Crystal  Symmetry  Theory  Result
InAu2Sc2  No. 136  DFT (r2SCAN)  E_f -0.8 eV atom⁻¹
MoFeLaO6  No. 143  r2SCAN+U  mass per unit volume 5.33 g/cm3; E_hull (compound itself excluded from the hull) 81 meV atom⁻¹
PtTa5B2  No. 140  DFT (PBE)  V/N 15 Å³ per atom
PbHf3  No. 221  DFT (r2SCAN)  E_f -0.1 eV atom⁻¹